With HSE06 hybrid DFT, we obtain for tetragonal RhNi3Cu4 [#139] (at 20 gigapascals) a D(E) averaged from about 0.2 eV below to about 0.2 eV above EF of 0.357 states/eV per atom, a spin polarisation near the Fermi level of -39.28 % and a maximum local spin moment of 0.873 Bohr magnetons.
Calculations on rhombohedral FeI3 [#148] with HISS yield a maximum local spin moment of 4.010 Bohr magnetons.